Calculations on TaNi14Zn (space group P4/mmm) with DFT-PBEsol yield an a-axis length of 4.982 Å and a unit-cell edge length c of 7.033 Å. Calculations on Cl on the S site (next to 1 Pt and 2 Sn) in Sn2PtS6 (space group C2/m, monoclinic) (1 in 18) with r²SCAN+D3(BJ) yield an a-axis length of 13.19 Å, a lattice parameter b of 3.624 Å, a unit-cell edge length c of 8.449 Å, an average bond length at the dopant site (3 nearest neighbors) of 2.710 Å and a relative variation of the volume per atom of 0.927 %.